SevenNet-0 (machine-learned potential) predicts that the (110) surface plane of In-Al compound InAl₅ [P4/mmm] (6.3 Å film) has a surface energy of 0.53 J/m2.
DFT-HSE06 gives the (101̄1) surface plane of Hf-Cu compound HfCu₂ [P6/mmm] (11.2 Å film) (remark: doubtful: it includes the strain energy of another functional's geometry) a surface energy of 1.69 J/m2.
r2SCAN+rVV10 predicts that the (001) surface of VAl12 [Im-3] (11.3 Å film) (remark: doubtful: the cells may be in different spin or electronic states, so their differences needn't come from the stated change) has a surface energy of 1.33 J/m2.
MACE-MPA-0 (machine-learned potential) gives the (100) surface plane of SnMg₂SiAs₄ [I4̄] (12.0 Å film) a surface energy of 0.72 J/m2.
r2SCAN+D4 gives the (010) surface plane of Hg₂CdSeTe₂ [Cmc2₁] (7.8 Å film) (remark: doubtful: it includes the strain energy of another functional's geometry) a surface energy of 0.24 J/m2.
r2SCAN+SOC gives the (112̄0) surface plane of Ru-Ir compound RuIr [P6̄m2] (4.1 Å film) (remark: doubtful: it includes the strain energy of another functional's geometry) a surface energy of 3.24 J/m2.
DFT-r2SCAN predicts that the (100) surface plane of Co-Ni-Al compound Co₂NiAl [I4̄m2] (9.1 Å film) (remark: doubtful: it includes the strain energy of another functional's geometry) has a surface energy of 2.27 J/m2.
rigid-ion Morse (force field) gives the (311) surface plane of antifluorite lithium oxide (18.0 Å film) a surface energy of 1.45 J/m2.
DFT-HSE06 gives the (0001) surface plane of Ba-Sr compound Ba₂Sr₇ [P3̄m1] (12.3 Å film) (remark: doubtful: it includes the strain energy of another functional's geometry) a surface energy of 0.39 J/m2.
DFT (LDA) predicts that the (001) surface of MoAl2 [Cmcm] (11.0 Å film) (remark: doubtful: it includes the strain energy of another functional's geometry) has a surface energy of 2.48 J/m2.
r2SCAN+rVV10 predicts that the (010) surface plane of Pb₃SSe₂ [C2/c] (6.4 Å film) has a surface energy of 0.74 J/m2.
SevenNet-l3i5 (machine-learned potential) gives the (110) surface plane of Cr-Co compound Cr₈Co [I4/mmm] (11.9 Å film) a surface energy of 3.47 J/m2.
r2SCAN+D3(BJ)-ATM+SOC predicts that the (001) surface plane of La₃Bi₂Te (lanthanum bismuth telluride) [Immm] (13.8 Å film) (remark: doubtful: it includes the strain energy of another functional's geometry) has a surface energy of 1.14 J/m2.
DFT-r2SCAN predicts that the (100) surface plane of AgZn₂GaS₄ (silver zinc gallium sulfide) [I4̄2m] (5.5 Å film) has a surface energy of 0.75 J/m2.
AM05 gives the (110) surface plane of Hf-Ni-Ag compound Hf₂NiAg₃ [P4mm] (4.8 Å film) (remark: doubtful: it includes the strain energy of another functional's geometry) a surface energy of 1.65 J/m2.
MACE-MPA-0 (machine-learned potential) predicts that the (110) surface plane of NbRu₃Ge₂ (niobium ruthenium germanide) [P4/mmm] (10.6 Å film) has a surface energy of 1.60 J/m2.
DFT-HSE06 predicts that the (11-20) surface of Ti4AuC2Sb [P-6m2] (6.2 Å film) (remark: doubtful: it includes the strain energy of another functional's geometry) has a surface energy of 1.92 J/m2.
r2SCAN+D3(BJ) predicts that the (112̄0) surface plane of Al₃InP₃Sb [R3m] (10.1 Å film) (remark: doubtful: it includes the strain energy of another functional's geometry) has a surface energy of 0.86 J/m2.
PET-MAD-S 1.6 (machine-learned potential) gives the (001) surface plane of hafnium disulfide [Fd3̄m] (7.7 Å film) a surface energy of 0.65 J/m2.
MACE-MPA-0 (machine-learned potential) predicts that the (001) surface plane of Fe-Pd-Cu compound FePd₃Cu [Cmcm] (5.8 Å film) has a surface energy of 1.58 J/m2.
DFT-r2SCAN gives the (110) surface plane of FeNi₃P₂ (iron nickel phosphide) [C2/c] (13.5 Å film) a surface energy of 1.47 J/m2.
DFT-HSE06 gives the (100) surface plane of Pt-Pd compound Pt₃Pd₇ [C2/m] (20.6 Å film) (remark: doubtful: it includes the strain energy of another functional's geometry) a surface energy of 1.78 J/m2.
DFT (LDA) gives the (112̄0) surface plane of GaHgSbTe [R3m] (4.4 Å film) (remark: doubtful: it includes the strain energy of another functional's geometry) a surface energy of 0.35 J/m2.
DFT-r2SCAN predicts that the (010) surface plane of Y-Rh-Pd compound Y₆Rh₅Pd [Cmmm] (14.4 Å film) has a surface energy of 1.34 J/m2.
r2SCAN+SOC predicts that the (112̄0) surface plane of NiAs-type scandium monotelluride (14.1 Å film) (remark: doubtful: it includes the strain energy of another functional's geometry) has a surface energy of 0.75 J/m2.
r2SCAN+rVV10 predicts that the (100) surface plane of FeCd₄OSe₄ [I4̄] (18.1 Å film) (remark: doubtful: it includes the strain energy of another functional's geometry) has a surface energy of 0.77 J/m2.
DFT-HSE06 gives the (010) surface plane of Nb-Pd compound Nb₃Pd [Cmmm] (6.6 Å film) (remark: doubtful: it includes the strain energy of another functional's geometry) a surface energy of 2.34 J/m2.
PET-OMAD-S (machine-learned potential) predicts that the (110) surface plane of Ta-W-Mo compound TaW₅Mo₄ [P4/mmm] (8.9 Å film) has a surface energy of 3.23 J/m2.
DFT (LDA) gives the (100) surface plane of NpRu₂Si₂ (neptunium ruthenium silicide) [I4/mmm] (6.2 Å film) a surface energy of 2.49 J/m2.
r2SCAN+SOC gives the (110) surface plane of Ta-W-Mo compound TaWMo₂ [P4/mmm] (6.7 Å film) (remark: doubtful: it includes the strain energy of another functional's geometry) a surface energy of 3.27 J/m2.
vdW-DF2 predicts that the (100) surface plane of LaCuNiGe₂ (lanthanum copper nickel germanide) [P4/nmm] (6.3 Å film) (remark: doubtful: it includes the strain energy of another functional's geometry) has a surface energy of 0.92 J/m2.
PET-OMAD-S (machine-learned potential) predicts that the (110) surface plane of Ag-Cu compound Ag₃Cu₇ [Pmmm] (8.1 Å film) (remark: doubtful: the cells may differ in a second way, such as a distortion that only some of them made, so their differences needn't come from the stated change) has a surface energy of 1.49 J/m2.